DFT results

transition-state theory on r2SCAN+rVV10 predicts that Mo(CO)6 adsorbed on a full inhibitor layer of diethyl sulfide (bound by Et2S → C2H5S* + C2H5*; 2.2 per nm²), less one molecule per cell, on clean TiN(100) surface (1.78 nm² cell) (remark: not checked against measurements; the inhibitors move aside, over an unknown barrier; with estimated vibrations) has an Arrhenius desorption activation energy of the intact molecule at 250 °C of 1.23 eV, a log10(ν_des / s⁻¹) for desorption of the intact molecule at 250 °C of 18.9, a log10 of the rate coefficient for molecular desorption in s⁻¹ at 150 °C of 4.2, a log10 of the rate coefficient for molecular desorption in s⁻¹ at 250 °C of 7.0 and a log10 of the rate coefficient for molecular desorption in s⁻¹ at 350 °C of 8.9.
transition-state theory on rev-vdW-DF2//r2SCAN+rVV10 gives the reaction [C6H6N]* + GaCl3 → Cl* + [C6H6N]GaCl2 at a full inhibitor layer of aniline (bound by aniline + OH* → C6H6N* + H2O; 4.2 per nm²) on amorphous HfO2 with 6.7 OH per nm² (1.19 nm² cell, gas at 10 Pa) (remark: not checked against measurements; from a constrained structure, not a true saddle; one patch of a glass that a learned potential made; the top may be a constrained point on the way into the layer; with estimated vibrations) an Arrhenius activation energy of the reaction from the adsorbed state at 250 °C of 1.03 eV, a log10 k_fwd (k_fwd in s⁻¹, adsorbed reactant) at 250 °C of 3.2 and a log10 of the fraction of impinging molecules that react at 250 °C of -6.3.
transition-state theory on HSE06-D3(BJ)//r2SCAN+rVV10 gives the reaction N-H* + HfCl4 → N-HfCl3* + HCl at a full inhibitor layer of pinacolborane (bound by HBpin + H* → BC6H12O2* + H2; 1.7 per nm²) on amorphous Si3N4 with 4.3 NH2 and 4.3 NH per nm² (1.16 nm² cell, gas at 10 Pa) (remark: not checked against measurements; an unconfirmed saddle; its edge-sharing tetrahedra may be unusually reactive; one patch of a glass that a learned potential made; the separated products may be too high; the slab has a lower form; with estimated vibrations) a log10(net TOF / s⁻¹) at 150 °C, without competing reactions of -2.2, a log10(net TOF / s⁻¹) at 250 °C, without competing reactions of 0.9 and a log10(net TOF / s⁻¹) at 350 °C, without competing reactions of 2.9.
transition-state theory on rev-vdW-DF2//r2SCAN+rVV10 predicts that the reaction Ru(EtCp)2 → C14H17Ru* + H* (by C-H scission; Ru(EtCp)2 = bis(ethylcyclopentadienyl)ruthenium) at a full inhibitor layer of butanethiol (bound by BuSH → C4H9S* + H*; 4.4 per nm²) on clean (010) surface of orthorhombic NiSi (Pnma, b < a and b < c) (1.13 nm² cell, gas at 10 Pa) (remark: not checked against measurements; a surface atom is drawn up, over an unknown barrier; from a constrained structure, not a true saddle; the final products' energy is unknown; the slab has a lower form; with estimated vibrations) has a log10(net TOF / s⁻¹) at 150 °C, without competing reactions of -42.2, a log10(net TOF / s⁻¹) at 250 °C, without competing reactions of -34.4 and a log10(net TOF / s⁻¹) at 350 °C, without competing reactions of -29.1.
transition-state theory on optB88-vdW//r2SCAN+rVV10 gives the reaction [C2H5S]* + Hf(NMe2)4 → NMe2* + [C2H5S]Hf(NMe2)3 (Hf(NMe2)4 = tetrakis(dimethylamido)hafnium) at a full inhibitor layer of diethyl disulfide (bound by Et2S2 → 2 C2H5S*; 2.7 per nm²), less one molecule per cell, on bare tungsten(110) (1.48 nm² cell, gas at 10 Pa) (remark: not checked against measurements; an unconfirmed saddle; with estimated vibrations) a log10 k_fwd (k_fwd in s⁻¹, adsorbed reactant) at 250 °C of 0.6.
transition-state theory on rev-vdW-DF2//r2SCAN+rVV10 gives the reaction CoCp(CO)2 → Co(C5H5)(CO)* + CO* (CoCp(CO)2 = dicarbonyl(cyclopentadienyl)cobalt) at a full inhibitor layer of aniline (bound by aniline → C6H6N* + ½ H2; 5.4 per nm²), less one molecule per cell, on bare Cu(111) (1.48 nm² cell, gas at 10 Pa) (remark: not checked against measurements; from a constrained structure, not a true saddle; the top may be a constrained point on the way into the layer; with estimated vibrations) a log10 k_fwd (k_fwd in s⁻¹, adsorbed reactant) at 250 °C of -13.4.
transition-state theory on HSE06-D3(BJ)//r2SCAN+rVV10 predicts that the reaction Mo(cht)(CO)2* + H2 → MoH(CO)2(cht·H)* (and then MoC9H10O2 leaves to the gas) on AlN(0001), with NH2 on three in four of the top Al atoms and NH3 on the rest, carrying the product of Mo(cht)(CO)3 → Mo(cht)(CO)2* + CO (1.00 nm² cell, gas at 10 Pa) (remark: not checked against measurements; the polar slab has an unscreened field) has a log10 k_fwd (k_fwd in s⁻¹, adsorbed reactant) at 250 °C of -4.1.
transition-state theory on HSE06-D3(BJ)//r2SCAN+rVV10 predicts that H2 adsorbed on a full inhibitor layer of acetic acid (bound by AcOH + OH* → C2H3O2* + H2O; 3.4 per nm²) on amorphous WO3 with 4.1 OH per nm² (a model of tungsten's native oxide) (1.46 nm² cell) (remark: r2SCAN+rVV10 missed its lab check on layers' densities and losses; one patch of a glass that a learned potential made; the reference surface relaxed to a lower form) has an Arrhenius desorption activation energy of the intact molecule at 250 °C of 0.03 eV, a log10 of the rate coefficient for molecular desorption in s⁻¹ at 150 °C of 12.3, a log10 of the rate coefficient for molecular desorption in s⁻¹ at 250 °C of 12.4, a log10 of the rate coefficient for molecular desorption in s⁻¹ at 350 °C of 12.4 and a log10 of the rate coefficient for molecular desorption in s⁻¹ at 450 °C of 12.4.
r2SCAN+rVV10 gives the reaction Hf(NMe2)4 → Hf(NMe2)3* + NMe2* (Hf(NMe2)4 = tetrakis(dimethylamido)hafnium) on distorted cubic TaN(100), bare (1.54 nm² cell) (remark: not checked against measurements; a structure isn't fully relaxed; the ideal slab's distortion is peculiar to this cell) an energy change of reaction from isolated reactants to adsorbed products of -4.38 eV.
r2SCAN+rVV10 predicts that GeCl4 adsorbed on (2×1)-reconstructed Si0.5Ge0.5(100) with each dimer atom capped by one Cl (1.22 nm² cell) (remark: one random arrangement of the alloy) has a minimum distance between chlorine atoms of the molecule and surface chlorine atoms of 3.54 Å.
optB88-vdW//r2SCAN+rVV10 predicts that (1-ethyl-1,4-cyclohexadiene)(ethylbenzene)ruthenium adsorbed on a-InGaZnO4 slab with 6.9 surface OH per nm² (1.16 nm² cell) (remark: not checked against measurements; crowded by its periodic images; one patch of a glass that a learned potential made; the slab has a lower form) has an energy change on adsorption of the intact molecule (negative if bound) of -1.39 eV.
transition-state theory on r2SCAN+rVV10 gives the reaction Hf(NMe2)4 → C8H23HfN4* + H* (by C-H scission; Hf(NMe2)4 = tetrakis(dimethylamido)hafnium) at a full inhibitor layer of (dimethylamino)trimethylsilane (bound by SiMe3(NMe2) → SiC5H14N* + ½ H2; 1.9 per nm²) on bare Ir(111) (1.59 nm² cell, gas at 10 Pa) (remark: not checked against measurements; with estimated vibrations) an Arrhenius activation energy of the reaction from the adsorbed state at 250 °C of 0.99 eV, a log10 of the prefactor of the reaction from the adsorbed state in s⁻¹ at 250 °C of 7.7, a log10 k_fwd (k_fwd in s⁻¹, adsorbed reactant) at 250 °C of -1.8, a log10 of the reverse rate constant in s⁻¹ at 250 °C of 8.0 and a log10 of the fraction of impinging molecules that react at 250 °C of -13.5.